Calculated properties

Task: estimate the GGA-PBEsol result for the band of the O-H stretch of weakly hydrogen-bonded OH bonded to Si (the higher in wavenumber of 2 such; 2 modes per cell) at the reacting site before the step O-H* + HfCp(NMe2)3 → O-Hf(NMe2)3* + CpH on Q³ α-cristobalite SiO$_{2}$(101) surface (4.9 SiOH nm⁻²) (1.6 nm² surface cell).
Answer: mean length of the stretching bonds 0.979 Å